DFT results

hexagonal ordered Hf2Ga0.5Al0.5C (space group P-6m2) by DFT-r2SCAN → abs. cross section per particle volume (small sphere in water, 400–700 nm) 15 μm²/μm³, abs. cross section per particle volume (small sphere in water, 700–1350 nm) 6.0 μm²/μm³
tetragonal Tl4Zn3F10 (space group I4/mmm) by DFT-r2SCAN → mean Bader charge on thallium atoms 0.88 e, mean Bader charge on zinc atoms 1.51 e, mean Bader charge on fluorine atoms -0.80 e
CsTmS2 (space group P63/mmc) by r2SCAN+rVV10 → Cs 5p orbital occupancy per atom 5.9, centroid of the occupied Cs 5p PDOS (E_VBM = 0) -8.04 eV, Tm 5d orbital occupancy per atom 1.8, S 3p orbital occupancy per atom 4.9, centroid of the occupied S 3p PDOS (E_VBM = 0) -1.45 eV
monoclinic Bi3ScTi3O12 (space group Pc) by DFT-r2SCAN → C44 64.0 GPa, C55 44.6 GPa, C66 72.6 GPa, C15 -6.3 GPa, C25 5.9 GPa, C35 -6.4 GPa
Ag4Au2In (space group C2/m) by DFT-r2SCAN → L* (CIELAB colour) 89, CIELAB red-green coordinate a* -3, b* 8, CIELAB chroma 9
Nd2MoC2 (space group P42/mnm) by DFT-r2SCAN → Nd 5d orbital occupancy per atom 2.2, Mo 4d orbital occupancy per atom 4.9, occupied Mo 4d band center relative to the Fermi level -3.06 eV, C 2p orbital occupancy per atom 3.1, occupied C 2p band center relative to the Fermi level -3.22 eV
orthorhombic Zr2AgN (space group Cmcm) by DFT-r2SCAN → L* (CIELAB colour) 78, CIELAB red-green coordinate a* 2, b* 7, CIELAB chroma 7
tetragonal TaRh2Au (space group P4/mmm) by DFT-r2SCAN → ε2^inter(0.5 eV) 13, ε2^inter(0.75 eV) 20, ε2^inter(1 eV) 30, ε2^inter(1.25 eV) 38, ε2^inter(1.5 eV) 34, ε2^inter(2 eV) 38